monoclinic Ga6P5As (space group C2), (100) slab, 17.6 Å thin film by HSE06@PBE -> theoretical E_g 1.70 eV